Calculated properties

Crystal; Space group; System; Method; Remark; Defect formation energy [eV]
Cu2GeSeTe2; Cmc21; neutral Ge-on-Se antisite, 36-atom cell, from the pure elements; DFT-PBEsol; doubtful: it relaxed to a cell whose proportions differ from the given one's by over 8%; 0.64